DFT results

Compound & Symmetry & Method & DOS at the Fermi level (SOC included) [per eV per atom] & E$_{coh}$ (SOC) [eV atom⁻¹] \\
\hline
YHf$_{4}$Ir$_{5}$ & No. 123 & r²SCAN & 0.59 & 6.97 \\